RPBE//r2SCAN+rVV10 predicts that the etch step (*Si)2(*SiBr)SiBr + HBr(g) → (*Si)(*SiBr)SiBr2 + *SiH (HBr breaking the Si-Si back bond) on Si(100)-(2×1) passivated with one Br per dimer atom (two per dimer) (1.18 nm² surface cell) (remark: not checked against measurements; other bonds change too; the product probably lies well above its usual form) has a reaction energy from the separated reactants to the product of 1.97 eV.
optB88-vdW//rev-vdW-DF2 gives N2H4* dissociation to NH2NH* + H* on the HfN(100) surface exposing both Hf and N (remark: not checked against measurements; the program warned about an electronic state) a reaction energy with each species adsorbed separately of -0.89 eV.
rev-vdW-DF2//r2SCAN+rVV10 gives the reaction Cl* + H* → HCl(g) (recombinative desorption) at the two atoms of one dimer (Si-Cl and Si-H) on otherwise H-covered Si(001)-2×1, with one Ge atom just under the site (2.36 nm² cell) (remark: not checked against measurements) a ΔE to the non-interacting products (reaction energy) of 2.80 eV.
r2SCAN+rVV10 predicts that the reaction MoO2Cl2 → MoOCl2* + O* at a full inhibitor layer of N,N-dimethylaniline (bound by PhNMe2 → C8H10N* + ½ H2; 2.0 per nm²) on bare Mo(110) slab (1.54 nm² supercell) (remark: not checked against measurements) has a reaction energy before product desorption, relative to the separated reactants of -2.67 eV.
rev-vdW-DF2 gives the reaction CO* → C* + O* on Rh(111) precovered with 4.0 CHC per nm² (surface cell area 1.01 nm²) (remark: not checked against measurements; the surface itself rearranges; the layer rearranges into a lower form than its reference) a reaction energy with each species adsorbed separately of 1.76 eV.
RPBE//rev-vdW-DF2 predicts that the elementary step cyclo[CH(SiH)CHCHCHCH]* → c-C5H5* + SiH* on the nickel-terminated δ-Ni2Si(100) surface (cell with b < a < c) (remark: not checked against measurements) has a reaction energy with each species adsorbed separately of 0.11 eV.
ωB97M-V//r2SCAN+rVV10 gives the reaction N-H* + AlMe2(OiPr) → N-AlMe(OiPr)* + CH4 (AlMe2(OiPr) = isopropoxodimethylaluminium) on amorphous Si3N4 with 4.3 NH2 and 4.3 NH per nm² (1.16 nm² cell) (remark: not checked against measurements; its edge-sharing tetrahedra may be unusually reactive; one patch of a glass that a learned potential made; the slab has a lower form) a reaction energy before product desorption, relative to the separated reactants of -2.49 eV, a net reaction energy with reactants and products at infinite separation of -2.37 eV and a desorption energy of the gaseous by-product of 0.12 eV.
optB88-vdW//rev-vdW-DF2 predicts that the CHC* + O* → C2* + OH* step on the (10-15) surface of Ru (remark: not checked against measurements) has a reaction energy with each species adsorbed separately of 0.41 eV.
rev-vdW-DF2//r2SCAN+rVV10 predicts that the reaction HfCl4 → HfCl3* + Cl* at a full inhibitor layer of 3-hexyne (bound by hexyne → C6H9* + H*; 2.6 per nm²) on bare (001) face of TiSi2 in the C54 structure (Strukturbericht notation) (1.57 nm² supercell) (remark: not checked against measurements; other bonds change too; the slab has a lower form) has a reaction energy before product desorption, relative to the separated reactants of 0.71 eV.
HSE06-D3(BJ)//r2SCAN+rVV10 predicts that the reaction CoCp(CO)2 → Co(C5H5)(CO)* + CO (CoCp(CO)2 = dicarbonyl(cyclopentadienyl)cobalt) on amorphous SiO2 surface bearing 4.1 OH groups per nm² (1.45 nm² supercell) (remark: not checked against measurements; one patch of a glass that a learned potential made; the slab has a lower form) has a reaction energy before product desorption, relative to the separated reactants of 0.97 eV, a net reaction energy with reactants and products at infinite separation of 1.17 eV and a desorption energy of the gaseous by-product of 0.19 eV.
RPBE//rev-vdW-DF2 gives the reaction Si(CH3)3(N(C(CH3)(NCH3))(CH3))* → Si(CH3)2(N(C(CH3)(NCH3))(CH3))* + CH3* on Ir(111) (remark: not checked against measurements) a reaction energy with each species adsorbed separately of -1.27 eV.
rev-vdW-DF2 predicts that the reaction SiH3I* → SiH3* + I* on Si/Ti-terminated Ti5Si3(0001) (remark: not checked against measurements; the program warned about an electronic state; an adsorbate has partly split) has a reaction energy with each species adsorbed separately of -1.52 eV.
optB88-vdW//rev-vdW-DF2 gives Al(N(CH3)2)I* → AlI* + N(CH3)2* on the Al-terminated Al3Ti(110) surface (remark: this method puts whole depositions too far uphill) a reaction energy with each species adsorbed separately of 0.47 eV.
optB88-vdW//rev-vdW-DF2 gives WOBr3* dissociation to WOBr2* + Br* at the (110) surface of tungsten (remark: this method puts whole depositions too far uphill; a bond is so stretched that an adsorbate may be little more than its pieces) a reaction energy with each species adsorbed separately of -0.35 eV.
optB88-vdW//rev-vdW-DF2 predicts that the reaction CH3N(C)CH2CH2N(C)CH2* → CH3N(C)CH2CH2NC* + CH2* on Al/Co-terminated CoAl(110) (remark: not checked against measurements) has a reaction energy with each species adsorbed separately of -0.47 eV.
rev-vdW-DF2 gives the reaction dmap* → CH3N(CH3)CH2CH(CH2)O* + H* on Al-terminated θ-CuAl2(001) (dmap: 1-dimethylamino-2-propoxide) (remark: not checked against measurements; the surface itself rearranges) a reaction energy with each species adsorbed separately of 0.26 eV.
RPBE//rev-vdW-DF2 gives the reaction Pt(CH3C(O)CHC(CH2)O)(acac)* → Pt(acac)* + CH3C(O)CHC(CH2)O* on Si-terminated PtSi(011) (axes b < a < c) (acac: acetylacetonate) (remark: this method puts whole depositions too far uphill) a reaction energy with each species adsorbed separately of -0.55 eV.
rev-vdW-DF2 predicts that the reaction SiC* → C* + Si* on Ru/Si-terminated CsCl-type RuSi(110) (remark: not checked against measurements) has a reaction energy with each species adsorbed separately of 0.24 eV.
rev-vdW-DF2 gives dissociation of adsorbed SiI2OCH3 into SiIOCH3* and I* on Si-terminated NbSi2(10-12) (remark: not checked against measurements; the surface itself rearranges) a reaction energy with each species adsorbed separately of -0.41 eV.
rev-vdW-DF2//r2SCAN+rVV10 gives the reaction AlEt3 → AlEt2* + Et* (AlEt3 = triethylaluminium) on bare Cu(111) slab (0.88 nm² supercell) (remark: not checked against measurements) a reaction energy before product desorption, relative to the separated reactants of -0.97 eV.
r2SCAN+rVV10//rev-vdW-DF2 predicts that the reaction Ti(N(CH3)2)2(NH2)Cl* → Ti(N(CH3)2)2(HCl)(NH)* on N/Ti-terminated TiN(100) (remark: this method puts whole depositions too far uphill) has a reaction energy with each species adsorbed separately of 2.73 eV.
optB88-vdW//r2SCAN+rVV10 predicts that the reaction O-H* + Ru(PhEt)(Et-chd) → O-Ru(PhEt)(Et-chd·H)* (Ru(PhEt)(Et-chd) = (1-ethyl-1,4-cyclohexadiene)(ethylbenzene)ruthenium) on amorphous WO3 with 4.1 OH per nm² (a model of tungsten's native oxide) (1.46 nm² cell) (remark: not checked against measurements; one patch of a glass that a learned potential made) has a reaction energy before product desorption, relative to the separated reactants of -1.78 eV.
RPBE//rev-vdW-DF2 gives the Al(C2H5)F2* fragmentation step giving AlF2* + C2H5* on a NiAl(110) slab with an Al/Ni mixed termination (remark: this method puts whole depositions too far uphill) a reaction energy with each species adsorbed separately of 0.65 eV.
rev-vdW-DF2 predicts that the reaction Rh(Cp)* → Rh(cyclo[CCHCHCHCH])* + H* on Si-terminated MnP-type RhSi(011) (axes b < a < c) (remark: this method puts whole depositions too far uphill) has a reaction energy with each species adsorbed separately of 0.37 eV.